First-principles data

rev-vdW-DF2 predicts that the decomposition of surface-bound BCl₃ to surface-bound BCl₂ and chlorine adatom on Rh(111) has a B-Cl distance in the transition state (breaking bond) of 2.21 Å, a magnitude of the transition state's imaginary frequency (rigid slab) of 169 cm-1, a net Bader charge on the adsorbate in the transition state of -0.29 e and a zero-point correction to the forward barrier of -0.02 eV.
rev-vdW-DF2 gives the decomposition of surface-bound BHCl₂ to surface-bound BHCl and chlorine adatom on W(110) a B-Cl distance in the transition state (breaking bond) of 2.19 Å, a magnitude of the transition state's imaginary frequency (rigid slab) of 162 cm-1, a net Bader charge on the adsorbate in the transition state of -0.96 e and a zero-point correction to the forward barrier of -0.03 eV.
rev-vdW-DF2 gives the reaction BCl3* → BCl2* + Cl* on Ru(0001) a B-Cl distance in the transition state (breaking bond) of 2.13 Å, a magnitude of the transition state's imaginary frequency (rigid slab) of 164 cm-1, a net Bader charge on the adsorbate in the transition state of -0.57 e and a zero-point correction to the forward barrier of -0.02 eV.
rev-vdW-DF2 predicts that the reaction BHCl2* → BHCl* + Cl* on Cu(111) has a B-Cl distance in the transition state (breaking bond) of 2.31 Å, a magnitude of the transition state's imaginary frequency (rigid slab) of 188 cm-1, a net Bader charge on the adsorbate in the transition state of -0.58 e and a zero-point correction to the forward barrier of -0.03 eV.
rev-vdW-DF2 predicts that the reaction BH2Cl* → BH2* + Cl* on Ni(111) has a B-Cl distance in the transition state (breaking bond) of 2.06 Å, a magnitude of the transition state's imaginary frequency (rigid slab) of 98 cm-1, a net Bader charge on the adsorbate in the transition state of -0.41 e and a zero-point correction to the forward barrier of -0.02 eV.
rev-vdW-DF2 predicts that the reaction BH2Cl* → BH2* + Cl* on Ir(111) (remark: the barrier may be far too high, as the path may not begin at the reactant's lowest pose; further bonds break past the saddle) has a B-Cl distance in the transition state (breaking bond) of 2.60 Å, a magnitude of the transition state's imaginary frequency (rigid slab) of 53 cm-1, a net Bader charge on the adsorbate in the transition state of -0.13 e and a zero-point correction to the forward barrier of 0.00 eV.